Compound; Symmetry; Case; experimental value; Method; Remark; Highest optical phonon frequency at Γ [cm^-1]
KLaCr2O6; P4/mmm; at 4 GPa; -; PET-OMat-S (machine-learned potential); without LO-TO splitting; 542
InS (indium sulfide); -; two-dimensional (2D) nanosheet; -; PET-OMAD-S (machine-learned potential); without LO-TO splitting; 288
BaPbHf2O6 (barium lead hafnium oxide); Cm, no. 8; -; -; GGA-PBEsol; "doubtful: it relaxed to a cell whose proportions differ from the given one's by over 8%; without LO-TO splitting"; 748
cubic SrF2; Fm-3m, no. 225; at 4 GPa; SrF2 (fluorite, Fm-3m) at ambient pressure: highest zone-centre phonon = 383 cm⁻¹ (300 K); PBE+D4; without LO-TO splitting; 303